{"compound": "AlSiTe", "space_group": "R-3m", "method": "hybrid DFT (HSE06)", "calculated direct band gap [eV]": 1.88}